Computed values

Compound & Case & Functional & Remark & Initial-state In 1s core-level shift (CLS) from the mean In binding energy in the defect-free film [eV] & Change in the atom's initial-state In 1s binding energy on introducing the defect [eV] \\
\hline
low-density amorphous InGaZnO₄ (5.53 g/cm³) & In atom (with a share of the trapped electrons; neighbours O at 2.06, 2.11 and 2.14 Å; nearest metal In at 2.87 Å; 2.76 Å from the defect) at an O vacancy (charge 0; the missing O was bonded to 3 In and 1 Ga; nearest metals In at 2.2 Å, Ga at 2.2 Å, In at 2.4 Å, In at 2.8 Å and In at 3.0 Å) & DFT (r2SCAN) & not checked against measurements; a learned potential made the glass; with the core hole its sign may differ & 0.46 & 0.42 \\